DFT results

4H-silicon carbide [No. 186], nearest-neighbor P_Si–V_C pair, C(k) and Si(k) sites, spin moment 0 μB in the +1 charge state and 1 μB in the 0 charge state, with the +1 state in a metastable geometry | HSE06 | configuration-coordinate difference ΔQ between the q = +1 and q = 0 equilibrium geometries: 1.71 amu^½ Å | largest atomic displacement between the +1 and 0 charge states: 0.19 Å
α-gallium nitride, nearest-neighbor Al_Ga–V_Ga pair, total magnetization (μB): 2 for q = -1, 1 for q = -2 | r2SCAN | configuration-coordinate difference ΔQ between the q = -1 and q = -2 equilibrium geometries: 1.35 amu^½ Å | largest atomic displacement between the -1 and -2 charge states: 0.08 Å
ordered Hf0.5Zr0.5O2 [No. 7], nearest-neighbor Y_Zr–H_i pair, total magnetization (μB): 0 for q = 0, 1 for q = -1 | HISS (remark: one charge is never the lowest (negative U)) | configuration-coordinate difference ΔQ between the q = 0 and q = -1 equilibrium geometries: 1.81 amu^½ Å | largest atomic displacement between the 0 and -1 charge states: 0.44 Å
wurtzite aluminum nitride, O_i center, N↑ − N↓ equivalent to 1 μB at q = -1 and 0 μB at q = -2, higher-lying local minimum at q = -2 | HISS (remark: one charge is never the lowest (negative U)) | configuration-coordinate difference ΔQ between the q = -1 and q = -2 equilibrium geometries: 3.41 amu^½ Å | largest atomic displacement between the -1 and -2 charge states: 0.64 Å
diamond cubic Si [Fd-3m], As on Si's site next to interstitial Cl, net spin 0 μB at charge +2 and 1 μB at charge +1 | HSE06 (remark: one charge is never the lowest (negative U); the pair isn't bound at some charges) | configuration-coordinate difference ΔQ between the q = +2 and q = +1 equilibrium geometries: 2.00 amu^½ Å | largest atomic displacement between the +2 and +1 charge states: 0.29 Å
α-alumina [No. 167], Au_Al center, total magnetization (μB): 2 for q = 0, 1 for q = -1 | DD-r²SCAN | configuration-coordinate difference ΔQ between the q = 0 and q = -1 equilibrium geometries: 2.88 amu^½ Å | largest atomic displacement between the 0 and -1 charge states: 0.18 Å
β-gallium oxide [No. 12], nearest-neighbor Ca_Ga–V_O pair, 3 Ga around the O site (mean 1.91 Å) and 6 O around the Ga site (mean 2.00 Å), M = 1 μ_B for charge 0, 0 μ_B for charge -1, charge -1 in its metastable form | HISS (remark: one charge is never the lowest (negative U)) | configuration-coordinate difference ΔQ between the q = 0 and q = -1 equilibrium geometries: 4.37 amu^½ Å | largest atomic displacement between the 0 and -1 charge states: 0.35 Å
monoclinic hafnium oxide [No. 14], nearest-neighbor N_O–N_O pair, at O sites with 4 Hf neighbors (average 2.20 Å) and 4 Hf neighbors (average 2.20 Å), spin moment 0 μB in the 0 charge state and 1 μB in the -1 charge state, with the 0 charge state in a metastable structure | HISS (remark: one charge is never the lowest (negative U)) | configuration-coordinate difference ΔQ between the q = 0 and q = -1 equilibrium geometries: 4.79 amu^½ Å | largest atomic displacement between the 0 and -1 charge states: 0.44 Å